Calculated properties

[LAK on r²SCAN geometries] a-InGaZnO₄ cooled at a rate of 270 × 10¹² K/s, O atom (bonded to 2 Ga and 1 Zn; 3.66 Å from the defect) at interstitial H (charge +1; as a hydroxyl; nearest metals Zn at 2.5 Å, Zn at 2.5 Å, In at 2.7 Å, Ga at 3.0 Å and Ga at 3.0 Å) (remark: such values missed their lab check; a learned potential made the glass): ¹⁷O quadrupolar coupling constant C_Q = 4.80 MHz